{"compound": "SrCaMgAsBi", "space_group": "Cmc21", "method": "vdW-DF3-opt2", "harmonic average of the effective mass of holes over crystal directions [m0]": 0.269}
{"compound": "KN₃", "space_group": "P4/mmm, tetragonal", "method": "DFT-LDA", "harmonic average of the effective mass of holes over crystal directions [m0]": 1.724, "single-crystal elastic constant C11 [GPa]": 50.49, "single-crystal elastic constant C12 [GPa]": 11.75, "single-crystal elastic constant C13 [GPa]": 20.22, "single-crystal elastic constant C33 [GPa]": 117.9}
{"compound": "CaIn2PbIBr5", "space_group": "P1", "method": "HSE06 hybrid DFT", "harmonic average of the effective mass of holes over crystal directions [m0]": 2.709, "shear modulus (VRH average) [GPa]": 5.61, "Hill-averaged Young's modulus [GPa]": 15.07, "frequency of the highest optical mode at Γ in the computed cell [cm-1]": 177.8, "mixing energy relative to CaIn₂PbBr₆ and CaIn₂PbI₆ in the R3 structure [meV per atom]": 1.646, "Poisson's ratio from the Hill-averaged bulk and shear moduli": 0.343}
{"compound": "In2AlP2As", "space_group": "P3m1", "method": "DFT-LDA", "harmonic average of the effective mass of holes over crystal directions [m0]": 0.143}